DFT results

Q: What does PBEsol give for MgCdHgTe3 (Cm) (remark: without LO-TO splitting)?
A: The highest Γ-point phonon frequency is 246 cm⁻¹.

Task: estimate the PET-OMat-S (machine-learned potential) result for Sn$_{8}$S$_{3}$SeTe$_{4}$ (#166).
Answer: compression modulus 46 GPa

Q: What does PBEsol give for Rb$_{2}$SICl$_{3}$Br$_{2}$ (#42) (remark: without LO-TO splitting)?
A: The highest Γ-point phonon frequency is 325 cm⁻¹.

Q: What does HSE06 give for AgCuIn2Te4 (I-42m) (+1% biaxial strain in the (001) plane)?
A: The volume per atom is 32.5 Å³/atom.